Computed values

crystal, space group, theory, remark, energy of mixing from SrScAgTe3 and SrScAgSe3 in the Cmcm structure [meV/atom]
Sr2Sc2Ag2TeSe5, Cm, r2SCAN+rVV10, doubtful: it includes the strain energy of another functional's geometry, 4.548